Calculated properties

Within Stillinger-Weber (force field), Hg$_{2}$Zn$_{3}$Se$_{3}$Te$_{2}$ in R3m is found to have a lowest zone-center optical phonon frequency (negative if imaginary) of 26.79 cm-1.
Within r2SCAN+D3(BJ), C$_{5}$H$_{7}$N$_{11}$O$_{6}$ in P$\bar{1}$ (P = 1 GPa) (remark: doubtful) is found to have a CBM effective mass of 4.82 m0.
Within PBEsol, an ultrathin sheet of Sn$_{2}$SSe (biaxial in-plane strain ε = +1.5%) is found to have an average nearest-neighbor distance ⟨d$_{NN}$⟩ of 2.622 angstrom, a thickness excluding van der Waals radii of 2.729 angstrom, a shortest center-to-vertex distance in the S coordination polyhedron of 2.558 angstrom and a maximum first-shell bond length around sulfur of 2.762 angstrom.
MgAlNO in Pmc2$_{1}$ was studied in r2SCAN, where its volume equals 11.1 Å^3/atom.
Within r2SCAN, the platinum titanium germanide Pt$_{5}$TiGe$_{3}$ in Amm2 is found to have a volume of 16.0 Å^3/atom.
Within MACE-MPA-0 (machine-learned potential), the Mg-Cd-Ni-Ga compound MgCdNi$_{4}$Ga$_{2}$ in Cmmm (remark: without LO-TO splitting) is found to have a highest optical phonon frequency at Γ of 306 cm-1.
Ti$_{2}$Zr$_{2}$S$_{7}$Se in P3m1 was studied in HSE06+D3(BJ), where its calculated E$_{g}$^dir equals 0.784 eV and its median optical excitation energy equals 3.765 eV.
beta-Ta$_{2}$N (uniaxially strained by -1.2% along [1$\bar{1}$00]) was studied in r2SCAN+SOC, where its volume equals 13.2 Å^3/atom.
Within SevenNet-0+D3(BJ) (machine-learned potential), the magnesium mercury zinc telluride Mg$_{2}$Hg$_{3}$Zn$_{2}$Te$_{7}$ in R3m (-1.5% isotropic strain within the (10$\bar{1}$0) plane) is found to have a strain energy of 2.214 meV atom⁻¹ and an average in-plane normal stress (+ tensile, − compressive) of -0.730 GPa.
Within r2SCAN, the Rh-Pt-Pd compound RhPt$_{3}$Pd$_{2}$ in P4/mmm is found to have an electronic density of states near the Fermi level (within about 0.2 eV) of 1.803 states/eV per atom.
the Co-Pt-Ni compound Co$_{2}$Pt$_{3}$Ni$_{2}$ in I4mm was studied in LDA, where its electronic density of states near the Fermi level (within about 0.2 eV) equals 1.197 states/eV per atom, its DOS spin polarization near E$_{F}$ equals -54.87 % and its largest local spin magnetic moment μ$_{spin}$ equals 1.811 μB.
Within PET-OMat-S (machine-learned potential), the Mn-Pt compound Mn$_{3}$Pt in Pm$\bar{3}$n (remark: not the ground state) is found to have a VRH shear modulus G of 45.37 GPa, a modulus of elasticity (Hill average) of 130.3 GPa, an elastic modulus C$_{11}$ of 498.4 GPa, an elastic modulus C$_{12}$ of 255.4 GPa, an elastic modulus C$_{44}$ of 20.05 GPa and a polycrystalline Poisson's ratio ν (Hill average) of 0.435.